With PBEsol, we obtain for Nb$_4$Pt (C2/m) a V/N of 16.8 A^3/atom.
Calculations on a (010)-cut slab of MnFe$_3$Co (about 8 Å thick (on the ordered crystal's own axes)) with HSE06 yield a calculated bandgap of 0.00 eV.
Calculations on Fe$_2$Ir$_3$Zn (110) (P4/mmm) (5.7 Å film) with PBEsol yield a work function φ of 5.13 eV.
Calculations on the (10-10) surface of V2W (P-3m1) (14.7 Å film) with HSE06 yield a work function φ of 3.89 eV.
Calculations on neutral H in an interstitial position in pyrite-type PdN$_2$ (48-atom cell, Pd-rich) with PBEsol yield a formation enthalpy of 1.35 eV.
Calculations on Ba$_8$Au$_2$P (C2/m) with MACE-MPA-0 (machine-learned potential) yield a bulk modulus B$_0$ of 18 GPa.
Calculations on CsLiTeCl$_6$ (11$\bar{2}$0) (P312) (9.9 Å film) with r2SCAN yield an E$_{vac}$ − E$_{VBM}$ of 6.50 eV.
Calculations on Ti$_3$Co (Imm2) with SevenNet-0 (machine-learned potential) (remark: doubtful: it relaxed to a cell whose proportions differ from the given one's by over 8%) yield a G$_{Hill}$ of 24.81 GPa, a modulus of elasticity (Hill average) of 69.93 GPa, a ν$_H$ of 0.409, a longitudinal wave velocity of the polycrystalline aggregate of 5.392 km s⁻¹, a transverse wave speed c$_T$ in a polycrystalline solid of 2.115 km s⁻¹ and a Debye temperature from elastic wave velocities of 288.4 K.
With r²SCAN+SOC, we obtain for TaRh$_4$Al$_5$ (110) (P4/mmm) (4.2 Å film) (remark: doubtful: it includes the strain energy of another functional's geometry) a γ$_{surf}$ of 2.08 J/m^2.
Calculations on C-site N (site 3 of 8) in Ta$_3$Si$_5$C$_8$ (P3m1) (12.5% N) with PBEsol yield a near-Fermi-level density of states (DOS, window half-width ≈ 0.4 eV) of 0.341 states/eV per atom.
With PBEsol, we obtain for SrCaRuCuZn$_6$ (Cm) a formation enthalpy of -0.09 eV atom⁻¹.
With r²SCAN+SOC, we obtain for neutral H in an interstitial position in SrLaAg$_2$Ge$_2$ (P$\bar{3}$m1) (24-atom cell) a near-Fermi-level density of states (DOS, window half-width ≈ 0.4 eV) of 0.448 states/eV per atom.
Calculations on F-site O (site 2 of 4) in BaFe$_2$F$_8$ (C2) (1 in 24) with r²SCAN+rVV10 yield a M$_{tot}$ per cell of 1 μ_B and a maximum local spin moment of 4.112 μ_B.
With PBEsol, we obtain for Na$_4$AgCl$_5$ (11$\bar{2}$0) (R$\bar{3}$m) (7.9 Å film) an E$_{vac}$ − E$_{VBM}$ of 5.43 eV.
Calculations on TaVMoC2 (R3m) with HISS+SOC yield a near-Fermi-level density of states (DOS, window half-width ≈ 0.2 eV) of 0.494 states/eV per atom.
Calculations on TiSnS$_4$ (110) (Imma) (5.0 Å film) with r2SCAN yield an electron affinity of 5.08 eV.
Calculations on a free-standing 2D crystal of Hf$_3$VS$_2$Se$_6$ (Cm) (2 layers) with r²SCAN+D3(BJ) yield a work function φ of 5.91 eV.
With PBEsol, we obtain for the neutral In vacancy (3-fold site) in In$_2$S (R$\bar{3}$m) (24-atom cell) an average outward displacement of the defect's nearest neighbors of 0.104 Å and a largest displacement magnitude among host-lattice atoms of 0.188 Å.
With HSE06, we obtain for S-site Cl in a sheet of Ta$_2$S (1 in 8) (remark: doubtful) a work function φ of 4.50 eV.
Calculations on Zn substituting for Ag (3-fold site) in AgTeO3 (P21/m) (25% Zn) with r2SCAN yield an a-axis lattice constant of 5.351 Å, a b lattice parameter of 7.536 Å, a lattice parameter c of 6.929 Å, an average of the 3 shortest interatomic distances from the doping site of 1.984 Å and a lattice volume change on a per-atom basis of 0.110 %.
With r2SCAN, we obtain for Ge-site Al in Sc$_4$Ge$_2$O (I4/mmm) (1 in 10) a near-Fermi-level density of states (DOS, window half-width ≈ 0.4 eV) of 0.745 states/eV per atom.
Calculations on Nb substituting for Zr (site 1 of 2) in HfZrMoN3 (P-6m2) (1 in 8) with PBEsol yield an energy of substitution of 0.89 eV.
Calculations on ordered Mg$_{0.2}$Cd$_{0.4}$Zn$_{0.4}$O (I$\bar{4}$m2) with DD-RSH-CAM yield a calculated largest gap near E$_F$ of 3.080 eV and a calculated HOMO-LUMO gap of 3.080 eV.
Calculations on a (11$\bar{2}$0)-cut slab of CaAuAs (about 11 Å thick (on the ordered crystal's own axes)) with HSE06 yield a work function φ of 3.84 eV.
Calculations on Ti$_2$SnO$_6$ (11$\bar{2}$0) (P$\bar{3}$1m) (10.0 Å film) with optPBE-vdW (remark: doubtful: it includes the strain energy of another functional's geometry) yield a γ$_{surf}$ of 1.21 J/m^2.
Calculations on a neutral Rh vacancy (site 1 of 3) in La2ZrRh4Sb3 (P-4m2) (30-atom cell) with HSE06 yield a near-Fermi-level density of states (DOS, window half-width ≈ 0.4 eV) of 0.517 states/eV per atom.
With r²SCAN+rVV10+SOC, we obtain for a neutral Ge vacancy (site 2 of 2) in Mo12PtGe3 (Pmmm) (32-atom cell, from the pure elements) (remark: doubtful: it includes the strain energy of another functional's geometry) a formation enthalpy of 3.58 eV.
With PBEsol, we obtain for Ca2Rh2Zn (C2/c) a wavenumber of the lowest-lying optical phonon at the Brillouin zone centre (negative if imaginary) of 59.31 cm⁻¹.
Calculations on the neutral N vacancy (site 5 of 5) in Ga$_3$Al$_3$N$_5$P (Pm) (24-atom cell) with r2SCAN yield an average outward displacement of the defect's nearest neighbors of -0.012 Å and a largest displacement magnitude among host-lattice atoms of 0.197 Å.
With PET-OMat-S (machine-learned potential), we obtain for ordered Y$_2$Ni$_4$Al$_{0.5}$Ga$_{0.5}$Ge$_3$ (I$\bar{4}$2m) a bulk modulus B$_0$ of 121 GPa.
With PBEsol, we obtain for Si substituting for Al (next to 6 Al, 3 Cu and 3 Ti) in Ti2CuAl (P3m1) (1 in 8) an energy of substitution of -0.04 eV.
Calculations on Sc8TaSbS4 (Amm2) with PET-MAD-S 1.6 (machine-learned potential) yield a bulk modulus B$_0$ of 77 GPa.